First-principles data

Sc5Sb4S in I4/mmm / DFT (r2SCAN) / E_f -1.3 eV per atom